Simulation summary

W3NbS4Se4 [P-6m2] / PBE+D3(BJ) / volumetric mass density 7.980 g cm⁻³ / mean nearest-neighbor separation 2.487 angstrom / lattice parameter a 3.244 angstrom / unit-cell edge length c 24.86 angstrom / ⟨d⟩ from the Nb site to its 6 NNs 2.563 angstrom